Compound; Theory; Remark; Density [g/cm³]; Young's modulus [GPa]; Mean coordination; Mean bond length [Å]; Formation energy [eV/atom]
a-Se0.31Ge0.28As0.26Sb0.15; r²SCAN+rVV10; a learned potential made the glass; 5.027; 31.357; 3.023; 2.527; -0.030